First-principles data

## C16 NiZr2 [I4/mcm, No. 140], (101) surface, Zr-terminated, with Ni beneath
r2SCAN results
tensile surface stress averaged over directions: 1.9 N/m

## alpha-CuI2O6, (10-1) surface, terminated by O (out of IO), with O, I (out of IO) and IO beneath
r2SCAN results
tensile surface stress averaged over directions: 0.8 N/m